Computed values

We ran DFT-r2SCAN on the gallium aluminum nitride Ga₄AlN₅ (P4̄m2, #115) and found that its density ρ is 5.57 g/cm3, its ΔE vs. competing phases is 11 meV per atom and its cohesive energy (E_coh) is 4.71 eV atom⁻¹.
We ran DFT-r2SCAN on BeB₂O₄ (I4̄2d, #122) and found that its density ρ is 3.42 g/cm3, its ΔE vs. competing phases is 124 meV per atom and its cohesive energy (E_coh) is 6.47 eV atom⁻¹.
When Hf₂GaAl intermetallic (P4/mmm, #123) is calculated with DFT-r2SCAN, the density ρ is 10.29 g/cm3, the ΔE vs. competing phases is 133 meV per atom, the cohesive energy (E_coh) is 5.20 eV atom⁻¹ and the Fermi-level density of states is 0.60 per eV per atom.
We ran DFT-r2SCAN on the niobium vanadium germanide Nb₅VGe₅ (I222, #23) and found that its density ρ is 8.24 g/cm3, its ΔE vs. competing phases is 24 meV per atom, its cohesive energy (E_coh) is 5.57 eV atom⁻¹ and its Fermi-level density of states is 0.60 per eV per atom.
We ran DFT-r2SCAN on RbNaLiTlF6 (C2/c) and found that its density ρ is 4.75 g/cm3, its ΔE vs. competing phases is 71 meV per atom and its cohesive energy (E_coh) is 3.69 eV atom⁻¹.
Experimentally, BaSiO3 (P212121) has a density of 4.4 g/cm³. We ran DFT-r2SCAN on barium metasilicate (P2₁2₁2₁, #19) and found that its density ρ is 4.41 g/cm3, its ΔE vs. competing phases is 15 meV per atom and its cohesive energy (E_coh) is 6.25 eV atom⁻¹.
When Li17MnN6 (Pmm2) is calculated with DFT-r2SCAN, the density ρ is 1.59 g/cm3, the ΔE vs. competing phases is 83 meV per atom, the cohesive energy (E_coh) is 2.85 eV atom⁻¹ and the Fermi-level density of states is 0.05 per eV per atom.
When Cs₂SrTaO₃F₃ (R3m, #160) is calculated with DFT-r2SCAN, the density ρ is 5.86 g/cm3, the ΔE vs. competing phases is 34 meV per atom and the cohesive energy (E_coh) is 5.47 eV atom⁻¹.
We ran DFT-r2SCAN on MgGaON (Pca2₁, #29) and found that its density ρ is 4.39 g/cm3, its ΔE vs. competing phases is 131 meV per atom and its cohesive energy (E_coh) is 4.73 eV atom⁻¹.
When Ti₃SeS (P4/nmm, #129) is calculated with r2SCAN+D4, the density ρ is 4.80 g/cm3 and the Fermi-level density of states is 0.346 per eV per atom.
We ran DFT-r2SCAN on Si₂As₂H₇ (P1̄, #2) and found that its density ρ is 1.97 g/cm3, its ΔE vs. competing phases is 69 meV per atom and its cohesive energy (E_coh) is 2.83 eV atom⁻¹.
We ran r2SCAN+rVV10 on the silver cadmium gallium telluride AgCdGaTe₃ (Cm, #8) and found that its density ρ is 5.88 g/cm3, its ΔE vs. competing phases is 22 meV per atom and its cohesive energy (E_coh) is 2.86 eV atom⁻¹.
We ran r2SCAN+rVV10 on Zr₂CuBi₃ intermetallic (P4̄m2, #115) and found that its density ρ is 10.24 g/cm3, its ΔE vs. competing phases is 98 meV per atom, its cohesive energy (E_coh) is 4.22 eV atom⁻¹ and its Fermi-level density of states is 0.57 per eV per atom.
We ran r2SCAN+rVV10 on Cs₃Ba₅Pt₄Zn₃C₁₂P (P3m1, #156) (no spin) and found that its density ρ is 5.81 g/cm3, its cohesive energy (E_coh) is 5.37 eV atom⁻¹ and its Fermi-level density of states is 0.354 per eV per atom.
When Pt₂Br₃F₅ (P2₁, #4) is calculated with rev-vdW-DF2, the density ρ is 6.51 g/cm3 and the ΔE vs. competing phases is 27 meV per atom.
We ran r2SCAN+rVV10 on Ba₂(PO₄)I (Pbcm, #57) and found that its density ρ is 5.24 g/cm3, its ΔE vs. competing phases is 13 meV per atom and its cohesive energy (E_coh) is 5.59 eV atom⁻¹.
When the calcium thallium antimonide CaTl₂Sb₂ (R3̄m, #166) is calculated with DFT-r2SCAN, the density ρ is 6.73 g/cm3, the ΔE vs. competing phases is 88 meV per atom, the cohesive energy (E_coh) is 2.64 eV atom⁻¹ and the Fermi-level density of states is 0.15 per eV per atom.
We ran DFT-r2SCAN on Sr3LaAl2Ta2O12 (Pn-3m) and found that its density ρ is 7.06 g/cm3, its ΔE vs. competing phases is 62 meV per atom, its cohesive energy (E_coh) is 6.66 eV atom⁻¹ and its Fermi-level density of states is 0.20 per eV per atom.
When Cu₂MgSiSe₂S₂ (C2, #5) is calculated with DFT-r2SCAN, the density ρ is 4.13 g/cm3, the ΔE vs. competing phases is 22 meV per atom and the cohesive energy (E_coh) is 3.88 eV atom⁻¹.
We ran DFT-r2SCAN on Sc2Zr2GeSi2Se (Cmcm) and found that its density ρ is 5.35 g/cm3, its ΔE vs. competing phases is 45 meV per atom, its cohesive energy (E_coh) is 5.56 eV atom⁻¹ and its Fermi-level density of states is 0.44 per eV per atom.
When the calcium beryllium nitride CaBe₂N₂ (P4/mbm, #127) is calculated with DFT-r2SCAN, the density ρ is 2.69 g/cm3, the ΔE vs. competing phases is 21 meV per atom and the cohesive energy (E_coh) is 5.10 eV atom⁻¹.
When the strontium magnesium chloride SrMgCl₄ (I4₁/a, #88) is calculated with r2SCAN+rVV10, the density ρ is 2.74 g/cm3, the ΔE vs. competing phases is 32 meV per atom and the cohesive energy (E_coh) is 4.03 eV atom⁻¹.
When the potassium nickel oxide K₂NiO₃ (Pnma, #62) is calculated with r2SCAN+U, the density ρ is 3.39 g/cm3 and the ΔE vs. competing phases is 58 meV per atom.
We ran DFT-r2SCAN on CaAl2SiN4 (P21) and found that its density ρ is 3.22 g/cm3, its ΔE vs. competing phases is 163 meV per atom and its cohesive energy (E_coh) is 5.53 eV atom⁻¹.